Calculations on an unsupported (110) nanosheet comprising 10 cationic layers of orthorhombic Pca21-HfO2 (bare slab, polar direction along c) with one-shot HSE06 on r2SCAN+rVV10 orbitals and geometries (remark: this method missed its lab check; the k-mesh can miss a band edge) yield an ionisation potential from the bulk valence band maximum averaged over the two faces of 7.00 eV.
Calculations on a t-ZrO2 (101) slab in vacuum (P42/nmc, 4 cation layers) (indices based on a 3.6 × 3.6 × 5.2 Å unit cell, bare surfaces) with one-shot HSE06 on r2SCAN+rVV10 orbitals and geometries (remark: not checked against measurements; the k-mesh can miss a band edge) yield an average ionization potential of the two surfaces of 7.89 eV, an E_vac − E_CBM averaged over both faces of 2.43 eV and a calculated energy band gap (counting any surface states) of 5.46 eV.
Calculations on an unsupported (010) nanosheet comprising 5 cationic layers of orthorhombic Pca21-Hf0.5Zr0.5O2 (bare faces, alternately stacked Hf and Zr planes, polar direction parallel to c) with HSE06 on r2SCAN+rVV10 geometries (remark: this method missed its lab check; the k-mesh can miss a band edge) yield an IP (bulk VBM, higher-vacuum-level side) of 8.81 eV and an IP (bulk VBM, lower-vacuum-level side) of 8.51 eV.